First-principles data

Within HSE06-D3(BJ) on r2SCAN+rVV10 geometries, a bilayer of α-In2Se3-type In2Te3 (fourfold side down) on α-In2Se3-type In2Te3 (fourfold side up) in AcBbA AbBcA stacking (stacking notation starts at the bottom, capitals mark anions) (remark: not checked against measurements; a layer's own planes slip at some shifts, so it may keep its form only by symmetry; sensitive to the layer spacing, which this method didn't relax) is found to have a bilayer energy minus that of the AcBbA BcCaB stacking order of 183.51 meV per unit cell.

AlI3* → AlI2* + I* on the Al-terminated Al3Ti(110) surface with 3.6 N(CH3)2/nm² preadsorbed (1.4 nm² surface supercell) was studied in RPBE//rev-vdW-DF2 (remark: the barrier may be too high, as the path starts above the reactants' lowest state; the saddle has no imaginary mode on a rigid slab; the layer rearranges into a higher form than its reference, and a lower one may exist), where its Ea,app (from the gas-phase reactant) equals 1.73 eV and its ΔEa,app (covered − clean), with gas-phase reference states equals 3.08 eV.

Within RPBE//rev-vdW-DF2, the reaction Ru(cod)(CO)3* → Ru(CO)3* + cod* on Ru(0001) precovered with 10.1 H per nm² (1.59 nm² cell, cod: 1,5-cyclooctadiene) (remark: the search may have missed a lower arrangement of the layer; only an estimate, as no saddle converged) is found to have an Ea,app (from the gas-phase reactant) of 1.69 eV and a ΔEa,app (covered − clean), with gas-phase reference states of 0.81 eV.

Within RPBE on rescaled rev-vdW-DF2 geometries, in-diffusion of O at N-terminated ε-TaN(10-11) (adsorbed oxygen at 4.8 atoms per nm² (4 per cell), only the most loosely bound atom leaving the adlayer, from its most favorable surface site to its most favorable site at most 2.15 Å below the surface) (remark: not checked against measurements; the saddle leads to a state with a displaced host atom; the saddle leads to a state with another adatom moved) is found to have an overall barrier height excluding zero-point energy of 2.87 eV.

The S knock-on in MoS2 (2H polytype, bonded to 3 Mo, 150-atom cell at 0 K, r2SCAN+rVV10 lattice, recoil about 3° off [0001] and 47° from a bonded neighbour, impact parameter 0.2 Å to the S atom 3.1 Å ahead, single trajectory at 32.6 eV recoil energy) was studied in r2SCAN molecular dynamics, where its kinetic energy of the primary knock-on atom at 4.06 fs equals 29.57 eV, its kinetic energy of the primary knock-on atom at 5.77 fs equals 26.56 eV, its kinetic energy of the primary knock-on atom at 8.54 fs equals 21.06 eV, its kinetic energy of the primary knock-on atom at 11.67 fs equals 15.78 eV, its kinetic energy of the primary knock-on atom at 18.96 fs equals 1.91 eV and its kinetic energy of the primary knock-on atom at 26.11 fs equals 0.79 eV.

Within r2SCAN, an In atom (bonded to 6 O; 3.85 Å from the defect) at an O vacancy with one H 2.1 Å away (charge -1; as H on metal; the missing O was bonded to 2 Ga and 1 Zn; the metals nearest to the vacant site are Ga at 1.4 Å, Ga at 1.4 Å, Zn at 2.1 Å, In at 3.1 Å and Zn at 3.1 Å) in amorphous In-Ga-Zn oxide (In:Ga:Zn = 1:1:2) (remark: such values missed their lab check, which had only other elements; a learned potential made the glass; metals trap two of the electrons, and in HSE06 such forms are almost never as stable as charge +1) is found to have a C_Q(¹¹⁵In) of 311 MHz and an asymmetry parameter η of the electric field gradient tensor of 0.36.

Within transition-state theory on HSE06//r2SCAN+rVV10 with r2SCAN+rVV10's prefactor, a single H adatom supported on a MoTe2 monolayer sheet (remark: the same calculation in r2SCAN+rVV10 missed its lab check on barriers; the program warned about an electronic state) is found to have a single-path hopping rate in the most favorable direction at 25 °C of 0.00082 s⁻¹, a single-path hopping rate in the most favorable direction at 100 °C of 1.5 s⁻¹, a single-path hopping rate in the most favorable direction at 250 °C of 8000 s⁻¹ and a single-path hopping rate in the most favorable direction at 400 °C of 930000 s⁻¹.

Within LDA, an α-In2Se3-type monolayer of Ga2SeTe2 (Se-Ga-Te-Ga-Te from the bottom) (relaxed from a polar start, fourfold metal below and sixfold above) (remark: not checked against measurements; another form is lower than the polar one) is found to have a lattice constant of 3.899 Å.